DFT results

crystal & method & remark & result \\
\hline
conversion of adsorbed CoCl$_{2}$ and adsorbed boron into adsorbed CoCl and adsorbed BCl on Co(0001) & rev-vdW-DF2 & the saddle is only one stage's, and another may be higher; a lower path, on which other bonds change too, may exist; DFT didn't follow the whole path & cobalt-chlorine distance in the activated complex (bond being broken) 2.17 Å; forming Cl-B bond distance at the TS 2.54 Å; imaginary frequency of the transition state (magnitude, rigid slab) 49 cm⁻¹; net QTAIM charge on the adsorbate in the transition state -0.47 e; ΔZPE‡ (forward) -0.01 eV \\
CoCl$_{2}$* + H* → CoCl* + HCl* on Si-terminated CoSi$_{2}$(111) & rev-vdW-DF2 & the saddle is only one stage's, and another may be higher; DFT didn't follow the whole path & cobalt-chlorine distance in the activated complex (bond being broken) 2.92 Å; forming Cl-H bond distance at the TS 1.32 Å; imaginary frequency of the transition state (magnitude, rigid slab) 44 cm⁻¹; net QTAIM charge on the adsorbate in the transition state -0.59 e; ΔZPE‡ (forward) -0.01 eV \\